First-principles data

LaCuOS [P4/nmm], gap: HSE06, wavelength: 589, thickness: 500; an independent-particle absorption spectrum (r2SCAN, shifted to HSE06's gap); Abbe number: 13.5
GdBiSe₃ [R3c]; r2SCAN+rVV10; density: 6.66 g/cm³; energy above competing phases: 70 meV/atom; cohesive energy: 4.22 eV/atom
rhombohedral PbZrO3 [R3m]; HSE06 hybrid DFT; computed least direct gap: 4.09 eV
merwinite (Ca₃MgSi₂O₈); HSE06 hybrid DFT; computed least direct gap: 6.81 eV; density: 3.31 g/cm³; energy above competing phases: 36 meV/atom; vs experimental value: density = 3.33 g/cm³ (merwinite)
ZrCrAl [Cmcm]; r2SCAN meta-GGA; computed band gap: 0.00 eV
NaYb2F5 [Pbam]; r2SCAN meta-GGA; energy of formation: -3.69 eV/atom
BaAlO(BO₃) [P3]; r2SCAN meta-GGA; net moment: 0.00 μB/atom
TlFeO₃ [Pnma]; r2SCAN+U; energy of formation: -1.26 eV/atom
Li₃MgIr₂Sb₂ [I4̄2d]; DFT (PBE); volume: 16.0 Å³/atom
NiTcO₃ [R3c]; r2SCAN+U fit to orders; mean-field Néel temperature by the fit to orders: 533 K
VMnCo₂ [Fm3̄m]; DFT (PBE); volume: 11.9 Å³/atom
LaRhSi [P4/nmm]; r2SCAN+rVV10; density: 7.13 g/cm³; cohesive energy: 5.95 eV/atom; states at Fermi level: 0.58 per eV per atom